## luzonite-type Ga3AlAs4, Rh_Ga, ordered alloy
DD-RSH-CAM results
nearest-neighbour Rh–As distance, charge state +2: 2.36 Å
Rh displacement from the ideal lattice site, charge state +2: 0.02 Å
nearest-neighbour Rh–As distance, charge state +1: 2.37 Å
Rh displacement from the ideal lattice site, charge state +1: 0.10 Å
nearest-neighbour Rh–As distance, charge state 0: 2.41 Å
Rh displacement from the ideal lattice site, charge state 0: 0.01 Å